First-principles data

compound; case; functional; remark; result
interstitial H at the coincidence interface of tetragonal MoSi2(110) with β-Si3N4(0001); one solute atom per 0.53 nm², matched at 3:1 surface cells, rotated by 29.9°, Si3N4 strained by 3.1% and 2.8%; PBEsol; "the same calculation in r2SCAN missed its lab check; an idealized interface, with no sites tried inside the Si3N4; the fracture surfaces are metastable; includes a transfer of charge that parted faces wouldn't have"; effect of solute on work of separation, per solute atom, Rice-Wang (positive = cohesion-enhancing, negative = embrittling), Si₃N₄-side fracture surface carrying the solute -0.56 eV
interstitial H at the coincidence interface of Al-terminated θ-CuAl2(001) with Ti(0001); one solute atom per 1.08 nm², matched at 3:15 surface cells, rotated by 15°, Ti strained by 0.1% and -3.6%; r2SCAN; "this method missed its lab check; an idealized interface, with no sites tried inside the Ti; the partner has distorted; the host has moments that may be an artifact; the interface was relaxed in a higher electronic state; the conductor would break within itself first"; "effect of solute on work of separation, per solute atom, Rice-Wang (positive = cohesion-enhancing, negative = embrittling), CuAl₂-side fracture surface carrying the solute 0.39 eV; shift in the work of separation per unit interface area due to segregation, for cleavage leaving the solute on CuAl₂ 0.06 J/m²"